DFT results

α-Ti [P63/mmc], neutral Ti vacancy, 36-atom cell, from the pure elements by MEAM (force field) → formation enthalpy 1.8 eV; vs measured: Ti (P63/mmc): vacancy formation energy 1.27 eV